{"formula": "MoNb₇C₈", "sg": "Fm-3m", "xc": "r2SCAN", "computed band gap [eV]": 0.00}
{"formula": "PtK₂H₆", "sg": "Fm-3m", "xc": "G0W0 with spin-orbit coupling", "computed band gap [eV]": 6.46}
{"formula": "PtI₂", "sg": "C2/m", "xc": "HSE06", "computed band gap [eV]": 1.46}
{"formula": "Nb₂AgKO₆", "sg": "R3", "xc": "r2SCAN", "computed band gap [eV]": 2.60}
{"formula": "LiSiS", "sg": "P-3m1", "xc": "HSE06", "computed band gap [eV]": 1.52}
{"formula": "MgRh2Cd", "sg": "Fm-3m", "xc": "PBEsol", "computed band gap [eV]": 0.00}
{"formula": "SnSiO4", "sg": "Cmmm", "xc": "HSE06", "computed band gap [eV]": 4.15}
{"formula": "Bi2WO6", "sg": "Pca21", "xc": "G0W0 with spin-orbit coupling", "computed band gap [eV]": 3.66}
{"formula": "Au₂SrSiSe₄", "sg": "I222", "xc": "HSE06", "computed band gap [eV]": 1.34}
{"formula": "Bi₂CaBaLi₂", "sg": "P-3m1", "xc": "HSE06", "computed band gap [eV]": 0.68}
{"formula": "NbOF₂", "sg": "C2", "xc": "r2SCAN", "computed band gap [eV]": 0.55}
{"formula": "Na₂K", "sg": "Imma", "xc": "r2SCAN", "computed band gap [eV]": 0.00}